First-principles data

E-phase TiNiSi; PBE; E<sub>f</sub> -0.84 eV per atom
Sr<sub>2</sub>SbNbO<sub>6</sub> (Pmm2, No. 25); SevenNet-0 (machine-learned potential) (remark: without LO-TO splitting); ω<sub>max</sub>(Γ) 735 cm-1
MnFeCo (I4mm); PBE (remark: doubtful); volume per atom 10.8 Å³/atom
gallium scandium oxide GaSc<sub>3</sub>O<sub>6</sub> (R3, No. 146); PBEsol (remark: doubtful); hole effective mass m<sub>h</sub>* harmonically averaged over directions 1.553 m₀
CaMnBi2 (I-4m2), +3% uniaxial strain along [100]; PET-OMat-S (machine-learned potential); E(ε) − E(0) 4.006 meV per atom; σ<sub>uniaxial</sub> (tensile > 0) 1.605 GPa
STAS (Sr<sub>3</sub>Al<sub>3</sub>Si<sub>2</sub>TaO<sub>14</sub>), at the lattice parameters of Sr<sub>3</sub>Ga<sub>3</sub>Si<sub>2</sub>TaO<sub>14</sub>; HSE06; calculated min. direct gap 6.313 eV
Mn-Ga compound MnGa<sub>4</sub> (Im-3m, No. 229); LDA (remark: doubtful); density of electronic states g(E) within roughly 0.4 eV on either side of the Fermi level 0.455 states/eV per atom
titanium vanadium cobalt silicide Ti<sub>2</sub>VCo<sub>3</sub>Si<sub>3</sub> (Amm2, No. 38); PBE; volume per atom 12.7 Å³/atom